First-principles data

r2SCAN+rVV10 run on TiC/Al0.67Sc0.33N/TiC stack in short circuit ((0001)-oriented wurtzite film, C-terminated (111) electrodes), 8 cation planes thick, ordered alloy with zigzag chains of the rarer cation, rock-salt TiC strained to fit the film, single domain, at the interface that the polarization points toward (remark: not checked against measurements; the electrode is strained by up to 7.1%; an electrode reconstructed; an interface reacted) finished: number of contacts per unit area between film Al and electrode Ti atoms = 3.6 per nm², closest Al(film)···Ti(electrode) contact = 3.37 angstrom, mean contact distance d(Al_film–Ti_electrode) = 3.37 angstrom, number of contacts per unit area between film Sc and electrode Ti atoms = 3.6 per nm², closest Sc(film)···Ti(electrode) contact = 3.65 angstrom, mean contact distance d(Sc_film–Ti_electrode) = 3.65 angstrom